Computed values

pristine Mo(110) compared to a-SiO2 with a surface OH density of 4.1 per nm², initial uptake of TaCl5 after the inhibitor aniline (100 Pa; a layer with a one-molecule gap in each cell wherever it stays), 10 Pa precursor partial pressure | transition-state theory on rev-vdW-DF2//r2SCAN+rVV10 (no better than guessing on published processes) (remark: this method missed its lab check on sticking probabilities; first steps on ideal surfaces, not a film's selectivity; one patch of a glass that a learned potential made; the slab has a lower form; this approach missed its lab check on selectivity; uptake on Mo(110) may be too high) | base-10 logarithm of the uptake rate on Mo(110) relative to SiO2 at 250 °C 0.4 | base-10 logarithm of the uptake rate on Mo(110) relative to SiO2 at 400 °C 0.8 | base-10 logarithm of the uptake rate on Mo(110) relative to SiO2 at 550 °C 1.0